{"compound": "bare monoclinic ZrO2(-111)", "system": "ligand transfer O* + PCl3 → O-PCl2* + Cl*, which hands Cl to a top Zr atom (originally bonded to 6 O), 1.33 nm² cell", "method": "HSE06-D3(BJ)//r2SCAN+rVV10", "remark": "not checked against measurements; other bonds change too", "reaction energy referenced to the separated reactants [eV]": -3.16}
{"compound": "4H-carborundum", "system": "C–Sc complex (C_i–Sc_Si), lowest-energy configuration for each charge state", "method": "DD-r2SCAN", "remark": "not checked against measurements", "(+/0) charge transition level above the VBM [eV]": 1.68, "pressure coefficient of ε(+1/0) − E_V [meV/GPa]": 1, "pressure coefficient of the energy separation from the (+1/0) level up to the CBM [meV/GPa]": 2}
{"compound": "polar orthorhombic (Pca21) ZrO2 with Tb on 12.5% of the cation sites and compensating vacancies on 3.12% of the O sites", "system": "stress-free, one quasi-random Zr28Tb4O62 cell", "method": "HSE06", "remark": "not checked against measurements; a more distorted form of the stress-free polar phase is lower; 4f levels left out", "computed energy gap (counting any defect levels) [eV]": 5.09}
{"compound": "AlN(10-10), with one NH2 on each top Al and one H on each top N", "system": "reaction N-H* + AlHMe2 → N-AlMe2* + H2 (first ligand exchange), 0.93 nm² cell", "method": "HSE06-D3(BJ)//r2SCAN+rVV10", "remark": "r2SCAN+rVV10 missed its lab check on barriers", "surface reaction barrier from the adsorbed reactant, E_act [eV]": 0.91, "E_TS relative to separated reactants [eV]": -0.90, "backward barrier from an intermediate [eV]": 0.20}
{"compound": "hafnium(III) nitride", "space_group": "Fm-3m", "system": "Os on the N site (OsN), Δμ_i ≤ 0 and vacancy E_f ≥ 0 as the only bounds on the rich limits, no limits from other compounds", "method": "RPBE on r2SCAN geometries", "remark": "not checked against measurements", "solution energy of Os under Hf-rich conditions, relative to bulk Os [eV]": 4.92, "solution energy of Os under N-rich conditions, relative to bulk Os [eV]": 5.69}
{"compound": "gas-phase abstraction Mo((CH3)3CN)2Cl2 + SiH3 → Mo((CH3)3CN)2Cl + SiH3Cl", "method": "transition-state theory with Eckart tunneling on PW6B95-D3(BJ)//ωB97X-D3(BJ)", "remark": "not checked against measurements; overstated, as the saddle lies below the reactants", "log10 of the high-pressure-limit rate constant (cm³ molecule⁻¹ s⁻¹) at 100 °C": -9.4, "log10 of the high-pressure-limit rate constant (cm³ molecule⁻¹ s⁻¹) at 200 °C": -9.6, "log10 of the high-pressure-limit rate constant (cm³ molecule⁻¹ s⁻¹) at 300 °C": -10.1, "log10 of the high-pressure-limit rate constant (cm³ molecule⁻¹ s⁻¹) at 400 °C": -10.6}
{"compound": "amorphous InGaO_x (In/Ga = 1/1)", "system": "O atom (bonded to 3 In and 1 Ga; to 2 In and 1 Ga without the defect; 2.74 Å from the defect) at interstitial H (charge -1; as H on metal; nearest metals Ga at 1.5 Å, Ga at 1.7 Å, Ga at 2.9 Å, In at 3.0 Å and In at 3.3 Å)", "method": "r²SCAN", "remark": "such values missed their lab check; a learned potential made the glass; usually not the lowest form at this charge", "¹⁷O quadrupolar coupling constant C_Q [MHz]": 2.15, "asymmetry parameter η of the electric field gradient tensor": 0.67}
{"compound": "zircon-type hafnium(IV) silicate", "system": "Ti interstitial (Ti_i)", "method": "r²SCAN", "remark": "this charge state isn't settled", "net atomic charge of Ti from Bader analysis, defect charge state +1 [e]": 1.39}
{"compound": "Al7BN8", "space_group": "Cm", "system": "Ir on the Al site (IrAl), chemically ordered alloy, 4b position with a first shell of 4 N at a mean radius of 1.90 Å, growth most favourable to this defect, μ − μ_element = 0 eV for Ir and -2.23 eV for Al", "method": "r2SCAN with HSE06 band edges", "remark": "the host itself is unstable; the chemical potentials are unsure; an unsure finite-size correction; not checked against measurements", "formation energy at the VBM for charge state +4 [eV]": 0.39, "formation energy at the VBM for charge state +3 [eV]": 0.32, "formation energy at the VBM for charge state -4 [eV]": 19.81}
{"compound": "GaN(0001) with three F for every four top Ga atoms", "system": "recoil ejection of Ga from the surface, out-of-plane outward kick to Ga, recoil energy 15.05 eV, surface bonds 3 Ga-N and 2 Ga-F, 1.78 Å below the highest atom, 1.05 nm² cell, T 0 K, one MD run", "method": "r2SCAN molecular dynamics", "restoring force F acting on the recoiling Ga atom at 71.83 fs [eV/Å]": 1.73, "restoring force F acting on the recoiling Ga atom at 82.99 fs [eV/Å]": 1.95, "restoring force F acting on the recoiling Ga atom at 97.5 fs [eV/Å]": 1.55, "restoring force F acting on the recoiling Ga atom at 113.29 fs [eV/Å]": 0.57, "restoring force F acting on the recoiling Ga atom at 126.86 fs [eV/Å]": 0.51}
{"compound": "out-diffusion of Cl at Si-terminated C49-TiSi2(021)", "system": "axes a < c < b, 1.2 Cl atoms/nm², from its most stable site up to 2.37 Å deep to that on the surface", "method": "r2SCAN+rVV10 on rescaled rev-vdW-DF2 geometries", "remark": "not checked against measurements; the real surface would probably be partly covered by its own adatoms; metastable, as a structure with a displaced host atom lies over 1 eV lower; the saddle leads to a state with a displaced host atom; not the effective barrier, as the route passes a lower minimum that would trap the atom", "saddle-point energy relative to the initial site, ZPE not included [eV]": -0.02}
{"compound": "amorphous InGaZnO4", "system": "Ga atom (bonded to 4 O; 3.61 Å from the defect) at an O vacancy with one H 3.5 Å away (charge -1; as H on metal; the missing O was bonded to 3 In and 1 Ga; the metals nearest to the vacant site are In at 1.6 Å, In at 1.8 Å, In at 2.2 Å, Zn at 3.5 Å and Ga at 3.6 Å)", "method": "HSE06 on r2SCAN geometries", "remark": "such values missed their lab check; a learned potential made the glass; metals trap two of the electrons, and in HSE06 such forms are almost never as stable as charge +1", "⁷¹Ga NMR quadrupolar coupling parameter C_Q [MHz]": -12.7}
{"compound": "molybdenum monocarbide", "space_group": "P-6m2", "system": "vacancy-mediated migration of Li, on the Mo sublattice, in a pair with one Mo vacancy", "method": "PBEsol on r2SCAN geometries", "remark": "the same calculation in r2SCAN missed its lab check", "extrinsic diffusion activation energy (fixed vacancy concentration) [eV]": 2.24}
{"compound": "a parallel bilayer of MgCl2 on GaS midway between AbbA BcA and AbbA CaB stacking", "system": "sites lettered from the bottom, anions in capitals, strained to a common lattice", "method": "LDA", "remark": "not checked against measurements", "stacking energy relative to AbbA BcA [meV per unit cell]": 10.11, "spacing of the atomic planes bounding the van der Waals gap [angstrom]": 3.147, "electrostatic potential jump from the vacuum below to the vacuum above [mV]": 102.3}
{"compound": "C5H5* → cyclo[CCHCHCHCH]* + H* on Al/Ru-terminated RuAl(110)", "method": "harmonic transition-state theory on optB88-vdW//rev-vdW-DF2", "remark": "the same calculation in rev-vdW-DF2 missed its lab check on barriers", "log10 of the forward rate coefficient in s⁻¹ at 200 °C": 7.5, "log10 of the forward rate coefficient in s⁻¹ at 300 °C": 8.5, "log10 of the forward rate coefficient in s⁻¹ at 400 °C": 9.2, "log10 of the reverse reaction rate per site in s⁻¹ at unit coverages and 300 °C": 8.4}
{"compound": "rutile TiO2", "space_group": "P42/mnm", "system": "Al on Ti's site next to F on O's site, charge +1, spin 1/2, about C1 symmetry, nucleus: O with 2 Ti at 1.87 to 2.03 Å and 1 Al at 1.93 Å, 2.66 Å from the atom with the most spin", "method": "r2SCAN on HSE06 geometries", "¹⁷O quadrupole coupling constant [MHz]": -1.75, "spin density integrated over the atom's Voronoi cell [electrons]": 0.039}
{"compound": "isolated Pt_ad on Cu(110) (biaxial tension, ε = 1.5%)", "method": "GGA-PBEsol", "remark": "the same calculation in r2SCAN+rVV10 missed its lab check on metal adatoms", "E_b of the adatom relative to the free atom (negative = bound) [eV]": -6.038}
{"compound": "amorphous InZnO_x (In/Zn = 1/1)", "system": "O atom (bonded to 1 In and 3 Zn at 1.98 to 2.24 Å), melt-quench model no. 7, without defects", "method": "r²SCAN", "remark": "such values missed their lab check; a learned potential made the glass; the sign means little, as η is near 1", "¹⁷O quadrupolar coupling constant C_Q [MHz]": 2.60, "asymmetry parameter η of the electric field gradient tensor": 0.96}
{"compound": "Ca-Hf co-doped wurtzite AlN with 16.7% Ca and 16.7% Hf on the cation sites", "system": "(0001) layer, -3% biaxial strain, one quasi-random Al32Ca8Hf8N48 structure, lowest polarization-inversion path found with no constraint on the path, 48 formula units", "method": "LDA", "remark": "not checked against measurements", "ferroelectric switching barrier [meV per formula unit]": 61.7}
{"compound": "O loss from adsorbed MoOBr to give MoBr* and O* on β-Mo2N(001) with Mo/N termination", "method": "RPBE//rev-vdW-DF2", "forward activation barrier from the adsorbed reactant [eV]": 1.69}
{"compound": "Pt(MeCp)Me3 adsorbed on bare Ta(110)", "system": "coverage 0.81 per nm², intact", "method": "rev-vdW-DF2", "remark": "the same calculation in r2SCAN+rVV10 missed its lab check; partly dissociated, with a bond stretched by over 18%; at best metastable, as a reacted form is lower in r2SCAN+rVV10", "adsorption energy E_ads (negative = exothermic) [eV]": -2.39}
{"compound": "Ru(0001) covered by a quarter monolayer of hcp-hollow O in a (2×2) structure", "system": "band of the symmetric Ru-C stretch of CH3 bonded to three Ru (one mode per cell) at the reacting site after the step AlMe3 → AlMe2* + Me*, 1.0 nm² per periodic cell", "method": "r2SCAN+rVV10", "remark": "such values missed their lab check in r2SCAN+rVV10; the product may have lower forms", "harm. freq. [1/cm]": 369, "harmonic wavenumber ν̃ of the deuterated analogue (D instead of H) [1/cm]": 348}
{"compound": "CH3C(O)CHCCCH* → CH2C(O)CHCCCH* + H* on Rh(100)", "method": "rev-vdW-DF2", "remark": "not checked against measurements", "energy change of the surface reaction, each species adsorbed on its own [eV]": -0.18}
{"compound": "bare β-Si3N4(0001)", "system": "C atom (in C6H14NSi; bonded to 3 H and C; one of 2 alike) of reacted SiH3(NiPr2) (split into C6H14NSi (on N and Si), H (on Si) and 2 × H (on N)), coverage 0.67 per nm²", "method": "r2SCAN ΔSCF on r2SCAN+rVV10 geometries", "remark": "its lab check passed, but had no case like this; the surface is metastable, as it has a lower form; other products may be lower", "C 1s core ionization energy (relative to the vacuum level of the surface with no adsorbate, calibrated using one experimental peak) [eV]": 290.02}
{"compound": "amorphous GaZnO_x (Ga/Zn = 1/2)", "system": "O atom (bonded to 4 Zn; 3.62 Å from the defect) at interstitial H (charge -1; as H on metal; nearest metals Ga at 1.7 Å, Zn at 1.7 Å, Ga at 2.6 Å, Zn at 2.9 Å and Zn at 3.3 Å)", "method": "r²SCAN", "remark": "not checked against measurements; a learned potential made the glass; usually not the lowest form at this charge; without the cell's charged background, about 0.2 eV higher per unit of positive charge; with the core hole its sign may differ", "O 1s binding energy shift without final-state effects, relative to the O average in the defect-free film [eV]": -0.29, "O 1s BE shift (initial state only, same atom, defective minus pristine) [eV]": 0.14}
{"compound": "extra Cl atom at the dangling bond of a C atom bound to three Si atoms in the vicinity of the Al2O3/4H-SiC(0001) interface", "system": "depth 1.1 Å in the 4H-SiC, Al2O3 on C-face (000-1), interface 2", "method": "HSE06", "remark": "one site in one model; shallow levels aren't counted; a lower structure may be missing; the passivant also bonds to other atoms; the passivant doesn't stay bonded at the defect; the defect moves or rebonds away from this site; its depth differs with its charge", "stable charge state q at E_F = E_V (4H-SiC) [e]": 0.00, "q at E_F = E_CBM (4H-SiC) [e]": -2}
{"compound": "rutile tin(IV) oxide", "system": "H–N complex (H_i–N_O), charge 0, Cs symmetry, local vibrational mode: the 3rd highest of 4, a bend or wag of H across its bond to N", "method": "r²SCAN", "fraction of the mode's kinetic energy localized on the defect's H atom": 0.89, "fraction of the mode's kinetic energy localized on the defect's N atom": 0.10, "angle of the mode eigenvector to the crystallographic c axis at the defect's hydrogen atom [°]": 0}
{"compound": "reactant complex of the gas-phase protolysis MoCp2Cl2 + HCOOH → Mo(HCOO)Cp2Cl + HCl", "system": "S = 0", "method": "r2SCAN-D4//ωB97X-D3(BJ)", "remark": "not checked against measurements", "H − H(separated reactants) at 298 K [kJ/mol]": -52.7}
{"compound": "one nitrogen atom introduced into the amorphous Ru37Ta37N26 structure", "system": "in one cell, at the most stable site, with nearby atoms Ta 1.97, Ta 2.02, Ta 2.04, Ru 2.24, Ru 2.27 Å away, without zero-point energy", "method": "RPBE on rescaled r2SCAN geometries", "remark": "not checked against measurements; a learned potential made the glass", "E_sol (most stable site, per atom, vs. N2 gas) [eV]": -0.55}
{"compound": "tantalum heminitride", "space_group": "P-3m1", "system": "free-standing wire, 1.08 nm across and running along [2-1-10],, modeled as a periodic Ta14N7 cell of 21 atoms", "method": "PBEsol on rescaled r2SCAN geometries", "density of states at the Fermi level [states/(eV atom)]": 0.536}
{"compound": "exchange reaction HfHI3(g) + SiH4(g) → HfH2I2(g) + SiH3I(g)", "method": "ωB97X-D3(BJ)", "first reactant's reacting Hf–I bond length [angstrom]": 2.64, "MBO(Hf–I) for the reacting bond in the first reactant": 1.23, "q(Hf) (Hirshfeld, reactant 1) [e]": 0.46, "length of the reacting Si–H bond in the second reactant [angstrom]": 1.48, "Mayer bond order (MBO) of the reactive Si–H bond in the second reactant": 0.96, "Hirshfeld atomic charge q(Si) in the second reactant [e]": 0.29}
{"compound": "TaN", "space_group": "P-6m2", "system": "Cl trapped at a vacancy of N", "method": "RPBE on rescaled r2SCAN geometries", "remark": "not checked against measurements; the small cell strains the interstitial, raising its energy", "log10 of the vacancy concentration per host atom required to trap 50% of the Cl at 100 °C": -105.3, "log10 of the vacancy concentration per host atom required to trap 50% of the Cl at 400 °C": -58.1, "log10 of the vacancy concentration per host atom required to trap 50% of the Cl at 800 °C": -36.3}